Simulation summary

crystal & space group & theory & result \\
\hline
TlKF3 & P-1, #2 & r²SCAN + SOC & valence-band spin splitting 0.00 meV; k-linear spin-splitting coefficient of the valence band 0.00 eV Å; spin-orbit-induced spin splitting in the conduction band 0.00 meV; conduction-band spin-splitting constant α 0.00 eV Å \\
CaPdF4 & I-4m2 & r²SCAN + SOC & valence-band spin splitting 0.00 meV; spin-orbit-induced spin splitting in the conduction band 7 meV \\
C16H16N6O12 & P-1, #2 & r²SCAN + SOC & valence-band spin splitting 0.00 meV; k-linear spin-splitting coefficient of the valence band 0.00 eV Å; spin-orbit-induced spin splitting in the conduction band 0.00 meV; conduction-band spin-splitting constant α 0.00 eV Å \\
Nb2YO5N & P1, #1 & r²SCAN + SOC & valence-band spin splitting 0.00 meV; spin-orbit-induced spin splitting in the conduction band 0.00 meV \\
Ba6N2Te3 & R-3c, #167 & r²SCAN + SOC & valence-band spin splitting 0.00 meV; k-linear spin-splitting coefficient of the valence band 0.00 eV Å; spin-orbit-induced spin splitting in the conduction band 0.00 meV; conduction-band spin-splitting constant α 0.00 eV Å \\
Rb2PdBr4Cl2 & I4/mmm & r²SCAN + SOC & valence-band spin splitting 0.00 meV; k-linear spin-splitting coefficient of the valence band 0.00 eV Å; spin-orbit-induced spin splitting in the conduction band 0.00 meV; conduction-band spin-splitting constant α 0.00 eV Å \\
Ba4N2HI & R-3m & r²SCAN + SOC & valence-band spin splitting 0.00 meV; k-linear spin-splitting coefficient of the valence band 0.00 eV Å; spin-orbit-induced spin splitting in the conduction band 0.00 meV; conduction-band spin-splitting constant α 0.00 eV Å \\
Nb3TeICl6 & P3m1, #156 & r²SCAN + SOC & valence-band spin splitting 7 meV; k-linear spin-splitting coefficient of the valence band 0.08 eV Å; spin-orbit-induced spin splitting in the conduction band 0.00 meV \\
BiInBa & P3m1, #156 & r²SCAN + SOC & valence-band spin splitting 380 meV; spin-orbit-induced spin splitting in the conduction band 160 meV \\
CsAuBr2Cl & I4/mmm & r²SCAN + SOC & valence-band spin splitting 0.00 meV; k-linear spin-splitting coefficient of the valence band 0.00 eV Å; spin-orbit-induced spin splitting in the conduction band 0.00 meV; conduction-band spin-splitting constant α 0.00 eV Å \\
YSb3O9 & P21/m, #11 & r²SCAN + SOC & valence-band spin splitting 0.00 meV; k-linear spin-splitting coefficient of the valence band 0.00 eV Å; spin-orbit-induced spin splitting in the conduction band 0.00 meV; conduction-band spin-splitting constant α 0.00 eV Å \\
C10H7N5O2 & Cc, #9 & r²SCAN + SOC & valence-band spin splitting 0.00 meV; spin-orbit-induced spin splitting in the conduction band 0.00 meV \\
SiSe & Imma, #74 & r²SCAN + SOC & valence-band spin splitting 0.00 meV; k-linear spin-splitting coefficient of the valence band 0.00 eV Å; spin-orbit-induced spin splitting in the conduction band 0.00 meV; conduction-band spin-splitting constant α 0.00 eV Å \\
Ba2CsBr5 & P21/c, #14 & r²SCAN + SOC & valence-band spin splitting 0.00 meV; k-linear spin-splitting coefficient of the valence band 0.00 eV Å; spin-orbit-induced spin splitting in the conduction band 0.00 meV; conduction-band spin-splitting constant α 0.00 eV Å \\
KRb2As2Cl9 & P321, #150 & r²SCAN + SOC & valence-band spin splitting 0.00 meV; spin-orbit-induced spin splitting in the conduction band 0.00 meV \\
NpInK2O6 & Fm-3m, #225 & r²SCAN + SOC & valence-band spin splitting 0.00 meV; k-linear spin-splitting coefficient of the valence band 0.00 eV Å; spin-orbit-induced spin splitting in the conduction band 0.00 meV; conduction-band spin-splitting constant α 0.00 eV Å \\
C4H6O4 & P21/c & r²SCAN + SOC & valence-band spin splitting 0.00 meV; k-linear spin-splitting coefficient of the valence band 0.00 eV Å; spin-orbit-induced spin splitting in the conduction band 0.00 meV; conduction-band spin-splitting constant α 0.00 eV Å \\
Li2KAsS4 & I-42m, #121 & r²SCAN + SOC & valence-band spin splitting 16 meV; spin-orbit-induced spin splitting in the conduction band 0.00 meV \\
SbBrO2F6 & P2/c, #13 & r²SCAN + SOC & valence-band spin splitting 0.00 meV; k-linear spin-splitting coefficient of the valence band 0.00 eV Å; spin-orbit-induced spin splitting in the conduction band 0.00 meV; conduction-band spin-splitting constant α 0.00 eV Å \\
ScAsO3 & R3m, #160 & r²SCAN + SOC & valence-band spin splitting 0.00 meV; spin-orbit-induced spin splitting in the conduction band 0.00 meV; conduction-band spin-splitting constant α 0.09 eV Å \\
KNaCd3O4 & Cm & r²SCAN + SOC & valence-band spin splitting 0.00 meV; k-linear spin-splitting coefficient of the valence band 0.08 eV Å; spin-orbit-induced spin splitting in the conduction band 0.00 meV \\
ordered NaInTe1.5Se0.5 & C2, #5 & r²SCAN + SOC & valence-band spin splitting 11 meV; k-linear spin-splitting coefficient of the valence band 0.25 eV Å; spin-orbit-induced spin splitting in the conduction band 0.00 meV; conduction-band spin-splitting constant α 0.21 eV Å \\
VAlO4 & P2/c, #13 & r²SCAN + SOC & valence-band spin splitting 0.00 meV; k-linear spin-splitting coefficient of the valence band 0.00 eV Å; spin-orbit-induced spin splitting in the conduction band 0.00 meV; conduction-band spin-splitting constant α 0.00 eV Å \\
ordered CaIn0.5Ga0.5F4 & P2/m, #10 & r²SCAN + SOC & valence-band spin splitting 0.00 meV; k-linear spin-splitting coefficient of the valence band 0.00 eV Å; spin-orbit-induced spin splitting in the conduction band 0.00 meV; conduction-band spin-splitting constant α 0.00 eV Å \\